Simulation summary

[r²SCAN] wurtzite-stannite Cu₂ZnGeS₄, Cl_S center (site 1 of 3), sublattice concentration 1/16: cell spin magnetic moment = 1 μB, maximum site-projected spin moment = 0.195 μB
[PBEsol+SOC] Ra2MnF6 (P-3m1), neutral Ra vacancy, 27-atom cell: cell spin magnetic moment = 12.99 μB, maximum absolute local orbital moment = 0.018 μB
[r²SCAN] monoclinic K₂Mn₃S₄ (P2/c), neutral Hᵢ center, 36 atoms/cell (remark: not the ground state): cell spin magnetic moment = 59 μB, maximum site-projected spin moment = 4.394 μB
[TM] Zn₂SiO₄ phase II, H_O center, sublattice concentration 1/16: cell spin magnetic moment = 1 μB, maximum site-projected spin moment = 0.155 μB